hexagonal YAgGe [P6₃/mmc] / r2SCAN-L / electronic density of states near the Fermi level (within about 0.4 eV): 0.326 states/eV per atom
tetragonal PtCo₄ [I4/m] / PBEsol / density ρ: 12.53 g/cm3 / average nearest-neighbour interatomic distance: 2.447 Å / unit-cell edge length a: 5.652 Å / unit cell dimension c: 3.576 Å / Pt–neighbour distance averaged over the 12 closest atoms: 2.545 Å